DFT results

## Ga4AlAs5 [I-4m2]
GFN1-xTB (tight binding) results
bulk modulus K: 54 GPa